Relaxed structures from a DFT study of Pt at the Σ5 (210)[001] symmetric tilt grain boundary in fcc Rh

They can include metastable forms and reference structures, such as a clean host or a free molecule. Learned potentials proposed many of the starting structures, and made any amorphous part.

A periodic cell (PtRh149), relaxed in r2SCAN with the first 25 atoms held:
150
Lattice="9.5015 -4.2492 0 0 8.4984 0 0 0 26.248" pbc="T T T"
Rh 6.651 -1.635 1.146
Rh 0.95 2.614 1.146
Rh 4.751 2.614 1.146
Rh 8.551 2.614 1.146
Rh 2.85 6.863 1.146
Rh 8.551 -3.368 1.787
Rh 2.85 0.881 1.787
Rh 6.651 0.881 1.787
Rh 0.95 5.13 1.787
Rh 4.751 5.13 1.787
Rh 8.551 -3.421 24.378
Rh 2.85 0.828 24.378
Rh 6.651 0.828 24.378
Rh 0.95 5.077 24.378
Rh 4.751 5.077 24.378
Rh 6.651 -1.704 25.025
Rh 0.95 2.545 25.025
Rh 4.751 2.545 25.025
Rh 8.551 2.545 25.025
Rh 2.85 6.794 25.025
Rh 0.95 0.021 26.214
Rh 4.751 0.021 26.214
Rh 8.551 0.021 26.214
Rh 2.85 4.27 26.214
Rh 6.651 4.27 26.214
Rh 4.751 -0.816 2.692
Rh 8.551 -0.816 2.692
Rh 2.851 3.433 2.693
Rh 6.652 3.433 2.692
Rh 0.95 7.682 2.692
Rh 6.651 -2.537 3.577
Rh 0.95 1.712 3.576
Rh 4.75 1.712 3.576
Rh 8.551 1.713 3.577
Rh 2.85 5.962 3.577
Rh 2.85 0.029 4.376
Rh 6.651 0.03 4.377
Rh 0.949 4.279 4.376
Rh 4.751 4.279 4.376
Rh 8.551 4.279 4.377
Rh 4.75 -1.674 5.245
Rh 8.55 -1.673 5.246
Rh 2.85 2.576 5.246
Rh 6.651 2.576 5.246
Rh 0.95 6.824 5.246
Rh 0.949 0.883 6.123
Rh 4.752 0.883 6.123
Rh 8.551 0.882 6.124
Rh 2.85 5.132 6.124
Rh 6.651 5.131 6.125
Rh 2.85 -0.807 6.911
Rh 6.648 -0.805 6.914
Rh 0.949 3.444 6.909
Rh 4.751 3.444 6.909
Rh 8.554 3.445 6.914
Rh 8.549 -2.503 7.793
Rh 6.654 1.747 7.794
Rh 2.851 1.755 7.779
Rh 0.949 5.993 7.794
Rh 4.752 5.994 7.794
Rh 0.941 0.039 8.656
Rh 4.76 0.039 8.655
Rh 8.552 0.043 8.663
Rh 2.85 4.294 8.666
Rh 6.65 4.292 8.663
Rh 6.652 -1.641 9.461
Rh 0.94 2.619 9.458
Rh 4.761 2.619 9.458
Rh 8.551 2.609 9.461
Rh 2.85 6.841 9.456
Rh 8.549 -3.364 10.346
Rh 6.652 0.886 10.346
Pt 2.85 0.878 10.36
Rh 0.947 5.135 10.352
Rh 4.753 5.135 10.352
Rh 4.766 -0.824 11.273
Rh 8.546 -0.813 11.257
Rh 2.851 3.446 11.266
Rh 6.656 3.436 11.257
Rh 0.934 7.674 11.273
Rh 6.652 -2.532 11.906
Rh 0.924 1.73 11.915
Rh 4.777 1.73 11.915
Rh 8.55 1.717 11.906
Rh 2.85 5.963 11.905
Rh 2.852 -0.024 13.115
Rh 6.659 -0.014 13.098
Rh 0.949 4.242 13.097
Rh 4.755 4.242 13.097
Rh 8.547 4.236 13.098
Rh 6.652 -2.612 14.276
Rh 0.952 1.633 14.278
Rh 4.748 1.633 14.278
Rh 8.55 1.637 14.276
Rh 2.85 5.887 14.276
Rh 4.753 -0.883 14.914
Rh 8.554 -0.881 14.911
Rh 2.851 3.368 14.908
Rh 6.651 3.368 14.911
Rh 0.949 7.616 14.914
Rh 8.55 -3.432 15.822
Rh 2.85 0.816 15.821
Rh 6.652 0.817 15.822
Rh 0.95 5.066 15.821
Rh 4.751 5.066 15.821
Rh 6.651 -1.71 16.706
Rh 0.951 2.54 16.705
Rh 4.75 2.54 16.705
Rh 8.551 2.539 16.706
Rh 2.85 6.789 16.707
Rh 0.95 -0.026 17.505
Rh 4.752 -0.026 17.505
Rh 8.552 -0.026 17.504
Rh 2.851 4.224 17.504
Rh 6.651 4.223 17.504
Rh 8.552 -2.571 18.374
Rh 2.85 1.678 18.375
Rh 6.651 1.678 18.374
Rh 0.95 5.928 18.374
Rh 4.751 5.928 18.374
Rh 2.85 -0.875 19.254
Rh 6.651 -0.875 19.254
Rh 0.95 3.374 19.253
Rh 4.751 3.374 19.253
Rh 8.551 3.374 19.254
Rh 0.951 0.813 20.039
Rh 4.751 0.813 20.039
Rh 8.552 0.813 20.038
Rh 2.851 5.062 20.038
Rh 6.651 5.062 20.038
Rh 4.751 -1.738 20.922
Rh 8.552 -1.738 20.922
Rh 2.851 2.512 20.923
Rh 6.651 2.511 20.922
Rh 0.951 6.761 20.922
Rh 2.85 -0.035 21.79
Rh 6.651 -0.035 21.791
Rh 0.95 4.214 21.79
Rh 4.751 4.214 21.79
Rh 8.551 4.214 21.79
Rh 6.651 -2.6 22.586
Rh 0.95 1.649 22.586
Rh 4.751 1.649 22.586
Rh 8.552 1.649 22.586
Rh 2.851 5.898 22.585
Rh 4.751 -0.873 23.475
Rh 8.552 -0.873 23.475
Rh 2.851 3.376 23.475
Rh 6.651 3.376 23.475
Rh 0.951 7.625 23.475

A periodic cell (PtRh149), relaxed in r2SCAN with the first 25 atoms held:
150
Lattice="9.5015 -4.2492 0 0 8.4984 0 0 0 26.248" pbc="T T T"
Rh 6.651 -1.635 1.146
Rh 0.95 2.614 1.146
Rh 4.751 2.614 1.146
Rh 8.551 2.614 1.146
Rh 2.85 6.863 1.146
Rh 8.551 -3.368 1.787
Rh 2.85 0.881 1.787
Rh 6.651 0.881 1.787
Rh 0.95 5.13 1.787
Rh 4.751 5.13 1.787
Rh 8.551 -3.421 24.378
Rh 2.85 0.828 24.378
Rh 6.651 0.828 24.378
Rh 0.95 5.077 24.378
Rh 4.751 5.077 24.378
Rh 6.651 -1.704 25.025
Rh 0.95 2.545 25.025
Rh 4.751 2.545 25.025
Rh 8.551 2.545 25.025
Rh 2.85 6.794 25.025
Rh 0.95 0.021 26.214
Rh 4.751 0.021 26.214
Rh 8.551 0.021 26.214
Rh 2.85 4.27 26.214
Rh 6.651 4.27 26.214
Rh 4.751 -0.819 2.692
Rh 8.552 -0.819 2.692
Rh 2.851 3.43 2.692
Rh 6.651 3.431 2.692
Rh 0.95 7.68 2.692
Rh 6.651 -2.541 3.577
Rh 0.95 1.708 3.577
Rh 4.751 1.708 3.577
Rh 8.551 1.708 3.577
Rh 2.85 5.957 3.577
Rh 2.85 0.023 4.377
Rh 6.651 0.023 4.377
Rh 0.95 4.273 4.377
Rh 4.751 4.273 4.377
Rh 8.551 4.273 4.377
Rh 4.75 -1.682 5.245
Rh 8.551 -1.682 5.245
Rh 2.85 2.567 5.245
Rh 6.65 2.567 5.245
Rh 0.949 6.816 5.245
Rh 0.951 0.871 6.124
Rh 4.751 0.871 6.124
Rh 8.552 0.871 6.124
Rh 2.851 5.121 6.124
Rh 6.651 5.121 6.124
Rh 2.85 -0.818 6.911
Rh 6.651 -0.818 6.911
Rh 0.95 3.431 6.911
Rh 4.75 3.431 6.911
Rh 8.551 3.431 6.911
Rh 8.552 -2.516 7.792
Rh 2.851 1.733 7.792
Rh 6.652 1.733 7.792
Rh 0.951 5.982 7.793
Rh 4.751 5.982 7.793
Rh 0.95 0.028 8.66
Rh 4.751 0.028 8.66
Rh 8.552 0.028 8.661
Rh 2.851 4.278 8.662
Rh 6.651 4.277 8.661
Rh 6.651 -1.656 9.458
Rh 0.951 2.594 9.458
Rh 4.75 2.594 9.458
Rh 8.551 2.593 9.458
Rh 2.851 6.842 9.457
Rh 8.55 -3.382 10.344
Rh 2.85 0.866 10.345
Rh 6.652 0.868 10.344
Rh 0.95 5.117 10.345
Rh 4.751 5.117 10.345
Rh 4.753 -0.835 11.251
Rh 8.552 -0.834 11.252
Rh 2.85 3.416 11.255
Rh 6.65 3.415 11.252
Rh 0.949 7.663 11.251
Rh 6.653 -2.555 11.895
Rh 0.952 1.691 11.892
Rh 4.749 1.692 11.892
Rh 8.55 1.694 11.895
Rh 2.85 5.943 11.895
Rh 2.852 -0.019 13.062
Rh 6.659 -0.014 13.08
Rh 0.949 4.24 13.08
Rh 4.755 4.24 13.08
Rh 8.546 4.235 13.08
Rh 6.651 -2.59 14.266
Rh 0.926 1.673 14.256
Rh 4.774 1.672 14.256
Rh 8.55 1.66 14.266
Rh 2.85 5.906 14.265
Rh 4.767 -0.872 14.891
Rh 8.547 -0.862 14.906
Rh 2.851 3.399 14.9
Rh 6.656 3.388 14.907
Rh 0.935 7.627 14.891
Rh 8.549 -3.414 15.819
Pt 2.85 0.828 15.81
Rh 6.652 0.835 15.819
Rh 0.948 5.085 15.814
Rh 4.753 5.085 15.815
Rh 6.652 -1.694 16.703
Rh 0.939 2.566 16.707
Rh 4.762 2.566 16.707
Rh 8.55 2.555 16.703
Rh 2.85 6.787 16.708
Rh 0.941 -0.016 17.51
Rh 4.76 -0.016 17.51
Rh 8.552 -0.011 17.503
Rh 2.851 4.24 17.5
Rh 6.651 4.238 17.503
Rh 8.548 -2.557 18.373
Rh 2.85 1.7 18.388
Rh 6.654 1.692 18.373
Rh 0.949 5.939 18.373
Rh 4.752 5.939 18.373
Rh 2.85 -0.864 19.254
Rh 6.648 -0.862 19.251
Rh 0.949 3.387 19.256
Rh 4.751 3.387 19.256
Rh 8.554 3.388 19.251
Rh 0.949 0.824 20.04
Rh 4.752 0.824 20.04
Rh 8.551 0.824 20.039
Rh 2.851 5.073 20.039
Rh 6.651 5.073 20.039
Rh 4.751 -1.73 20.922
Rh 8.551 -1.729 20.922
Rh 2.851 2.52 20.922
Rh 6.652 2.52 20.922
Rh 0.951 6.768 20.922
Rh 2.85 -0.03 21.791
Rh 6.651 -0.029 21.79
Rh 0.949 4.221 21.792
Rh 4.751 4.221 21.791
Rh 8.551 4.221 21.79
Rh 6.652 -2.596 22.585
Rh 0.951 1.653 22.587
Rh 4.751 1.653 22.587
Rh 8.552 1.654 22.585
Rh 2.851 5.903 22.586
Rh 4.751 -0.871 23.476
Rh 8.551 -0.87 23.476
Rh 2.851 3.379 23.475
Rh 6.652 3.379 23.475
Rh 0.95 7.628 23.476

A slab (PtRh150, net moment 5.2 μB), relaxed in r2SCAN with the first 25 atoms held:
151
Lattice="9.5015 -4.2492 0 0 8.4984 0 0 0 37.74" pbc="T T F"
Rh 8.548 -3.457 17.471
Rh 2.847 0.792 17.471
Rh 6.647 0.792 17.471
Rh 0.946 5.041 17.471
Rh 4.747 5.041 17.471
Rh 6.647 -1.758 18.122
Rh 0.947 2.491 18.122
Rh 4.747 2.491 18.122
Rh 8.548 2.491 18.122
Rh 2.847 6.74 18.122
Rh 0.947 0.028 19.313
Rh 4.747 0.028 19.313
Rh 8.548 0.028 19.313
Rh 2.847 4.278 19.313
Rh 6.647 4.278 19.313
Rh 6.647 -1.56 20.485
Rh 0.947 2.688 20.485
Rh 4.747 2.688 20.485
Rh 8.548 2.688 20.485
Rh 2.847 6.938 20.485
Rh 8.548 -3.306 21.118
Rh 2.847 0.943 21.118
Rh 6.647 0.943 21.118
Rh 0.946 5.192 21.118
Rh 4.747 5.192 21.118
Rh 2.845 -0.075 6.493
Rh 6.646 -0.075 6.493
Rh 0.945 4.174 6.493
Rh 4.746 4.174 6.493
Rh 8.546 4.174 6.493
Rh 6.646 -2.635 7.255
Rh 0.945 1.614 7.255
Rh 4.746 1.614 7.255
Rh 8.546 1.614 7.255
Rh 2.845 5.863 7.255
Rh 4.745 -0.954 8.011
Rh 8.545 -0.954 8.011
Rh 2.845 3.295 8.011
Rh 6.645 3.295 8.011
Rh 0.944 7.545 8.011
Rh 8.546 -3.464 8.923
Rh 2.845 0.786 8.923
Rh 6.646 0.785 8.923
Rh 0.945 5.035 8.923
Rh 4.745 5.035 8.923
Rh 6.646 -1.754 9.775
Rh 0.945 2.495 9.775
Rh 4.746 2.495 9.775
Rh 8.546 2.495 9.775
Rh 2.845 6.744 9.775
Rh 0.945 -0.07 10.594
Rh 4.746 -0.071 10.594
Rh 8.547 -0.071 10.594
Rh 2.846 4.179 10.594
Rh 6.646 4.179 10.594
Rh 8.546 -2.623 11.459
Rh 2.846 1.626 11.459
Rh 6.646 1.626 11.458
Rh 0.945 5.875 11.458
Rh 4.746 5.875 11.458
Rh 2.846 -0.931 12.316
Rh 6.647 -0.931 12.316
Rh 0.946 3.318 12.316
Rh 4.747 3.318 12.316
Rh 8.547 3.318 12.316
Rh 0.946 0.76 13.126
Rh 4.747 0.76 13.127
Rh 8.547 0.761 13.127
Rh 2.846 5.01 13.127
Rh 6.646 5.01 13.127
Rh 4.746 -1.781 14.017
Rh 8.547 -1.781 14.018
Rh 2.846 2.468 14.017
Rh 6.647 2.468 14.017
Rh 0.946 6.718 14.017
Rh 2.847 -0.082 14.872
Rh 6.648 -0.082 14.872
Rh 0.947 4.167 14.872
Rh 4.748 4.167 14.872
Rh 8.548 4.167 14.872
Rh 6.647 -2.648 15.67
Rh 0.946 1.601 15.671
Rh 4.747 1.602 15.671
Rh 8.547 1.601 15.67
Rh 2.846 5.85 15.67
Rh 4.747 -0.912 16.567
Rh 8.548 -0.912 16.567
Rh 2.847 3.336 16.566
Rh 6.648 3.337 16.567
Rh 0.947 7.586 16.567
Rh 4.747 -0.758 22.039
Rh 8.548 -0.756 22.037
Rh 2.847 3.498 22.025
Rh 6.647 3.494 22.038
Rh 0.947 7.741 22.039
Rh 6.647 -2.474 22.912
Rh 0.947 1.773 22.911
Rh 4.747 1.773 22.911
Rh 8.548 1.775 22.912
Rh 2.847 6.026 22.91
Rh 2.847 0.09 23.717
Rh 6.648 0.089 23.713
Rh 0.948 4.338 23.714
Rh 4.746 4.338 23.714
Rh 8.547 4.338 23.712
Rh 4.746 -1.619 24.598
Rh 8.547 -1.618 24.594
Rh 2.846 2.637 24.579
Rh 6.647 2.631 24.594
Rh 0.946 6.879 24.598
Rh 0.952 0.936 25.45
Rh 4.741 0.936 25.45
Rh 8.548 0.936 25.46
Rh 2.847 5.184 25.455
Rh 6.647 5.185 25.46
Rh 2.846 -0.759 26.277
Rh 6.65 -0.755 26.274
Rh 0.952 3.499 26.264
Rh 4.74 3.499 26.264
Rh 8.544 3.494 26.274
Rh 8.55 -2.448 27.132
Rh 6.644 1.801 27.132
Rh 0.945 6.052 27.148
Rh 4.747 6.052 27.148
Rh 2.846 1.802 27.153
Rh 0.936 0.11 27.974
Rh 4.755 0.11 27.975
Rh 8.546 0.108 27.984
Rh 2.846 4.366 27.995
Rh 6.647 4.357 27.985
Rh 6.644 -1.594 28.828
Rh 0.938 2.67 28.804
Rh 4.754 2.67 28.804
Rh 8.549 2.655 28.828
Rh 2.845 6.898 28.814
Rh 2.845 0.943 29.628
Rh 8.551 -3.312 29.715
Rh 6.642 0.937 29.716
Rh 0.939 5.17 29.735
Rh 4.751 5.17 29.735
Rh 4.801 -0.768 30.524
Rh 8.561 -0.773 30.499
Rh 2.846 3.509 30.507
Rh 6.631 3.477 30.499
Rh 0.89 7.73 30.523
Rh 6.666 -2.475 31.253
Rh 0.971 1.789 31.267
Rh 4.721 1.788 31.266
Rh 8.528 1.774 31.253
Rh 2.846 6.035 31.266
Pt 2.846 0.087 32.076

A slab (PtRh149, net moment 7.3 μB), relaxed in r2SCAN with the first 25 atoms held:
150
Lattice="9.5015 -4.2492 0 0 8.4984 0 0 0 37.74" pbc="T T F"
Rh 8.548 -3.457 17.471
Rh 2.847 0.792 17.471
Rh 6.647 0.792 17.471
Rh 0.946 5.041 17.471
Rh 4.747 5.041 17.471
Rh 6.647 -1.758 18.122
Rh 0.947 2.491 18.122
Rh 4.747 2.491 18.122
Rh 8.548 2.491 18.122
Rh 2.847 6.74 18.122
Rh 0.947 0.028 19.313
Rh 4.747 0.028 19.313
Rh 8.548 0.028 19.313
Rh 2.847 4.278 19.313
Rh 6.647 4.278 19.313
Rh 6.647 -1.56 20.485
Rh 0.947 2.688 20.485
Rh 4.747 2.688 20.485
Rh 8.548 2.688 20.485
Rh 2.847 6.938 20.485
Rh 8.548 -3.306 21.118
Rh 2.847 0.943 21.118
Rh 6.647 0.943 21.118
Rh 0.946 5.192 21.118
Rh 4.747 5.192 21.118
Rh 2.852 -0.075 6.492
Rh 6.643 -0.078 6.493
Pt 0.944 4.183 6.453
Rh 4.749 4.171 6.492
Rh 8.54 4.175 6.492
Rh 6.642 -2.639 7.254
Rh 0.945 1.598 7.256
Rh 4.75 1.61 7.254
Rh 8.533 1.625 7.253
Rh 2.858 5.874 7.253
Rh 4.746 -0.957 8.013
Rh 8.533 -0.958 8.019
Rh 2.857 3.291 8.019
Rh 6.644 3.293 8.013
Rh 0.944 7.553 8.013
Rh 8.546 -3.466 8.924
Rh 2.845 0.783 8.924
Rh 6.643 0.786 8.923
Rh 0.945 5.046 8.942
Rh 4.748 5.035 8.923
Rh 6.651 -1.752 9.773
Rh 0.945 2.496 9.775
Rh 4.74 2.497 9.773
Rh 8.543 2.497 9.774
Rh 2.848 6.746 9.775
Rh 0.945 -0.069 10.596
Rh 4.747 -0.07 10.597
Rh 8.544 -0.07 10.595
Rh 2.848 4.179 10.595
Rh 6.645 4.18 10.596
Rh 8.546 -2.623 11.46
Rh 2.846 1.626 11.459
Rh 6.644 1.628 11.457
Rh 0.945 5.873 11.45
Rh 4.748 5.877 11.457
Rh 2.847 -0.931 12.318
Rh 6.647 -0.931 12.318
Rh 0.946 3.317 12.316
Rh 4.746 3.319 12.318
Rh 8.546 3.318 12.318
Rh 0.946 0.761 13.127
Rh 4.746 0.76 13.127
Rh 8.548 0.76 13.128
Rh 2.845 5.009 13.128
Rh 6.646 5.01 13.127
Rh 4.747 -1.782 14.018
Rh 8.547 -1.781 14.018
Rh 2.846 2.468 14.018
Rh 6.646 2.468 14.018
Rh 0.946 6.715 14.012
Rh 2.846 -0.083 14.872
Rh 6.648 -0.082 14.872
Rh 0.947 4.166 14.872
Rh 4.747 4.167 14.872
Rh 8.549 4.166 14.872
Rh 6.647 -2.648 15.671
Rh 0.946 1.6 15.671
Rh 4.746 1.601 15.671
Rh 8.548 1.601 15.67
Rh 2.845 5.85 15.67
Rh 4.748 -0.913 16.566
Rh 8.548 -0.913 16.567
Rh 2.847 3.337 16.567
Rh 6.648 3.336 16.567
Rh 0.947 7.587 16.569
Rh 4.747 -0.757 22.038
Rh 8.548 -0.757 22.038
Rh 2.847 3.493 22.038
Rh 6.648 3.493 22.038
Rh 0.947 7.742 22.038
Rh 6.648 -2.474 22.91
Rh 0.947 1.776 22.91
Rh 4.747 1.775 22.91
Rh 8.548 1.776 22.91
Rh 2.847 6.025 22.91
Rh 2.847 0.09 23.712
Rh 6.648 0.09 23.712
Rh 0.947 4.339 23.712
Rh 4.747 4.339 23.712
Rh 8.548 4.339 23.712
Rh 4.747 -1.618 24.595
Rh 8.547 -1.618 24.595
Rh 2.846 2.632 24.595
Rh 6.647 2.632 24.595
Rh 0.946 6.881 24.595
Rh 0.947 0.937 25.454
Rh 4.747 0.937 25.454
Rh 8.548 0.937 25.454
Rh 2.847 5.186 25.454
Rh 6.648 5.186 25.454
Rh 2.846 -0.752 26.271
Rh 6.647 -0.751 26.271
Rh 0.946 3.498 26.271
Rh 4.746 3.498 26.271
Rh 8.547 3.498 26.271
Rh 8.547 -2.447 27.142
Rh 2.846 1.802 27.142
Rh 6.647 1.803 27.142
Rh 0.946 6.052 27.142
Rh 4.747 6.052 27.142
Rh 0.945 0.113 27.977
Rh 4.746 0.113 27.977
Rh 8.547 0.113 27.977
Rh 2.846 4.363 27.977
Rh 6.646 4.363 27.977
Rh 6.646 -1.592 28.814
Rh 0.946 2.657 28.814
Rh 4.746 2.657 28.814
Rh 8.547 2.657 28.814
Rh 2.846 6.906 28.814
Rh 8.546 -3.331 29.727
Rh 2.845 0.919 29.727
Rh 6.646 0.919 29.727
Rh 0.945 5.168 29.727
Rh 4.745 5.168 29.727
Rh 4.746 -0.763 30.489
Rh 8.547 -0.763 30.489
Rh 2.846 3.486 30.489
Rh 6.646 3.486 30.489
Rh 0.946 7.735 30.489
Rh 6.647 -2.457 31.247
Rh 0.946 1.793 31.247
Rh 4.747 1.793 31.247
Rh 8.547 1.793 31.247
Rh 2.846 6.042 31.247

A slab (PtRh149, net moment 8.4 μB), relaxed in r2SCAN with the first 25 atoms held:
150
Lattice="9.5015 -4.2492 0 0 8.4984 0 0 0 37.74" pbc="T T F"
Rh 8.548 -3.457 17.471
Rh 2.847 0.792 17.471
Rh 6.647 0.792 17.471
Rh 0.946 5.041 17.471
Rh 4.747 5.041 17.471
Rh 6.647 -1.758 18.122
Rh 0.947 2.491 18.122
Rh 4.747 2.491 18.122
Rh 8.548 2.491 18.122
Rh 2.847 6.74 18.122
Rh 0.947 0.028 19.313
Rh 4.747 0.028 19.313
Rh 8.548 0.028 19.313
Rh 2.847 4.278 19.313
Rh 6.647 4.278 19.313
Rh 6.647 -1.56 20.485
Rh 0.947 2.688 20.485
Rh 4.747 2.688 20.485
Rh 8.548 2.688 20.485
Rh 2.847 6.938 20.485
Rh 8.548 -3.306 21.118
Rh 2.847 0.943 21.118
Rh 6.647 0.943 21.118
Rh 0.946 5.192 21.118
Rh 4.747 5.192 21.118
Rh 2.845 -0.075 6.493
Rh 6.646 -0.075 6.493
Rh 0.945 4.174 6.493
Rh 4.746 4.174 6.493
Rh 8.546 4.174 6.493
Rh 6.646 -2.635 7.255
Rh 0.945 1.614 7.255
Rh 4.745 1.614 7.255
Rh 8.546 1.614 7.255
Rh 2.845 5.863 7.255
Rh 4.745 -0.954 8.011
Rh 8.545 -0.954 8.012
Rh 2.845 3.295 8.011
Rh 6.645 3.295 8.011
Rh 0.944 7.545 8.011
Rh 8.546 -3.464 8.923
Rh 2.845 0.785 8.923
Rh 6.646 0.785 8.923
Rh 0.945 5.035 8.923
Rh 4.745 5.035 8.923
Rh 6.646 -1.754 9.775
Rh 0.945 2.495 9.775
Rh 4.745 2.495 9.775
Rh 8.546 2.495 9.775
Rh 2.845 6.744 9.775
Rh 0.945 -0.07 10.594
Rh 4.746 -0.07 10.595
Rh 8.547 -0.071 10.594
Rh 2.846 4.179 10.595
Rh 6.646 4.179 10.595
Rh 8.546 -2.623 11.459
Rh 2.845 1.626 11.459
Rh 6.646 1.626 11.459
Rh 0.945 5.875 11.459
Rh 4.746 5.875 11.459
Rh 2.846 -0.931 12.316
Rh 6.647 -0.931 12.316
Rh 0.946 3.318 12.316
Rh 4.747 3.318 12.316
Rh 8.547 3.318 12.316
Rh 0.946 0.76 13.127
Rh 4.746 0.76 13.127
Rh 8.547 0.76 13.127
Rh 2.846 5.01 13.127
Rh 6.647 5.01 13.127
Rh 4.747 -1.781 14.018
Rh 8.547 -1.781 14.018
Rh 2.846 2.468 14.018
Rh 6.647 2.468 14.018
Rh 0.946 6.718 14.018
Rh 2.847 -0.082 14.872
Rh 6.648 -0.082 14.872
Rh 0.947 4.167 14.872
Rh 4.748 4.167 14.872
Rh 8.548 4.167 14.872
Rh 6.647 -2.648 15.67
Rh 0.946 1.601 15.67
Rh 4.747 1.601 15.67
Rh 8.547 1.601 15.671
Rh 2.846 5.85 15.67
Rh 4.747 -0.912 16.567
Rh 8.548 -0.913 16.567
Rh 2.847 3.337 16.567
Rh 6.648 3.337 16.567
Rh 0.947 7.586 16.567
Rh 4.747 -0.756 22.038
Rh 8.548 -0.757 22.037
Rh 2.847 3.493 22.038
Rh 6.648 3.492 22.037
Rh 0.946 7.742 22.037
Rh 6.647 -2.474 22.91
Rh 0.947 1.776 22.91
Rh 4.747 1.776 22.91
Rh 8.548 1.774 22.914
Rh 2.847 6.025 22.91
Rh 2.847 0.09 23.711
Rh 6.648 0.09 23.711
Rh 0.947 4.339 23.711
Rh 4.748 4.34 23.711
Rh 8.548 4.34 23.712
Rh 4.746 -1.616 24.594
Rh 8.547 -1.617 24.595
Rh 2.847 2.633 24.594
Rh 6.646 2.632 24.594
Rh 0.947 6.882 24.594
Rh 0.947 0.937 25.454
Rh 4.745 0.939 25.456
Rh 8.548 0.938 25.453
Rh 2.849 5.188 25.456
Rh 6.648 5.187 25.454
Rh 2.845 -0.751 26.27
Rh 6.647 -0.751 26.271
Rh 0.946 3.498 26.271
Rh 4.747 3.498 26.27
Rh 8.547 3.499 26.27
Rh 8.547 -2.445 27.145
Rh 2.846 1.803 27.141
Rh 6.648 1.804 27.141
Rh 0.945 6.053 27.14
Rh 4.747 6.052 27.141
Rh 0.944 0.113 27.978
Rh 4.747 0.113 27.975
Rh 8.547 0.116 27.97
Rh 2.845 4.362 27.975
Rh 6.647 4.363 27.978
Rh 6.634 -1.596 28.808
Rh 0.958 2.653 28.809
Rh 4.75 2.654 28.814
Rh 8.547 2.662 28.814
Rh 2.842 6.903 28.814
Rh 8.546 -3.334 29.732
Rh 2.849 0.916 29.725
Rh 6.639 0.925 29.725
Rh 0.952 5.174 29.724
Rh 4.742 5.165 29.724
Rh 4.743 -0.765 30.486
Rh 2.849 3.484 30.486
Rh 6.642 3.487 30.494
Rh 0.95 7.737 30.494
Pt 8.547 -0.76 30.571
Rh 6.626 -2.473 31.256
Rh 0.966 1.776 31.256
Rh 4.741 1.796 31.252
Rh 8.547 1.821 31.255
Rh 2.852 6.046 31.253
